Computed values

binary-encounter-Bethe (BEB) theory on G0W0 levels//ωB97X-D3(BJ) run on gaseous Mg(NHMe)2, name: bis(methylamido)magnesium (remark: not checked against measurements) finished: electron energy at the ionization cross section maximum = 68 eV
r2SCAN+rVV10 run on MoF6 adsorbed on the clean m-HfO2(001) surface, molecular adsorption, coverage 0.95 nm⁻² (remark: partly dissociated, with a bond stretched by over 18%; the surface is metastable, as it has a lower form; at best metastable, as a reacted form is lower in r2SCAN+rVV10; a bond of the surface opens) finished: net charge of the adsorbed species by Bader partitioning = -0.61 e, adsorbate-induced shift of the vacuum level = 0.40 eV
optB88-vdW//rev-vdW-DF2 run on elementary step N2H4* → NH2NH* + H* on CO-covered Ir(111) with 7.8 preadsorbed CO per nm², 1.03 nm² surface supercell (remark: the same calculation in rev-vdW-DF2 missed its lab check on clean surfaces' barriers; the layer rearranges into a higher form than its reference, and a lower one may exist) finished: activation barrier relative to the adsorbed reactant = 0.83 eV, ETS − E(separately adsorbed products) = 0.89 eV, change in transition-state energy from the clean surface, with both energies relative to the gas = 0.40 eV
ωB97M-V/SMD//B3LYP-D4 run on aqueous cleavage of the Si-O bond of Si(OH)3-OAs(OH)2 (a cluster model of arsenic-doped oxide) by two HF, associative reaction path, 1 M etchant as a preformed complex, 3 added explicit waters (remark: this method missed its lab check) finished: G(reactant complex) − G(separated reactants) at 25 °C = 18.7 kJ mol⁻¹, G_rel of the 1st TS (forming Si–F bond, 25 °C, zero at separated reactants) = 54.6 kJ mol⁻¹, Gibbs free energy of the first intermediate (adduct) relative to the separated reactants at 25 °C = 27.1 kJ mol⁻¹, free energy at 25 °C of the second activated complex (2 hydrogen transfers) relative to the sum of the individual reactant free energies = 43.1 kJ mol⁻¹, ΔG of the second intermediate vs. separated reactants (adduct, 25 °C) = 33.0 kJ mol⁻¹, Gibbs energy ΔG of the Si–O bond-breaking transition state TS3 at 25 °C referenced to infinitely separated reactants = 36.9 kJ mol⁻¹
optB86b-vdW on r2SCAN geometries run on Nb4N3 (No. 139), interstitial Si diffusion (remark: not checked against measurements) finished: migration energy in the (001) plane = 3.53 eV, Em (3D), upper bound = 3.97 eV, formation energy of the highest transition state for Si migration, referenced to bulk Si = 6.42 eV
LAK on r2SCAN geometries run on a-InGaZnO (In:Ga:Zn = 2:1:2), O atom (bonded to 3 In; 1.64 Å from the defect) at interstitial H (charge -1; as a hydroxyl; nearest metals Zn at 2.4 Å, Zn at 2.5 Å, In at 2.7 Å, In at 2.9 Å and In at 3.0 Å) (remark: such values missed their lab check; a learned potential made the glass; it may ionize in a larger cell; metals trap two of the electrons, and in HSE06 such forms are almost never as stable as charge +1; includes a lasting rearrangement of the glass) finished: ¹⁷O C_Q = 3.43 MHz
r2SCAN+rVV10 run on Hf(NMe2)4 adsorbed on fluorinated wurtzite ZnO(0001), with 5.6 bridging F per nm², molecular adsorption, coverage 0.92 nm⁻² (remark: not checked against measurements; the gap nearly closes, so it's sensitive to the cell and method; the slab has an unscreened polarization field; a bond of the surface opens) finished: Ead (negative values indicate attraction to the surface) = -3.97 eV
harmonic transition-state theory on RPBE//rev-vdW-DF2 run on RuO4(ads) → RuO3(ads) + O(ads) on RuAl(100) (Al termination, H precoverage 16.7 nm⁻²), 1.07 nm² surface supercell (remark: the saddle has no imaginary mode on a rigid slab; the surface itself rearranges; the layer rearranges into a higher form than its reference, and a lower one may exist; may be too fast, as any rise to the separated fragments isn't counted) finished: common logarithm of the reaction probability per surface collision from the gas phase at 300 °C, layer blocking not included = 0.0